DFT results

| crystal | symmetry | case | theory | result |
|---|---|---|---|---|
| Ta3NbC3Si | Immm | neutral Si vacancy, 32-atom cell, from the pure elements | r2SCAN | formation energy E$_{f}$ -3.15 eV |
| NbNO (110) surface | I4$_{1}$md | film thickness 9.7 Å | PBEsol | VBM depth below vacuum 6.34 eV |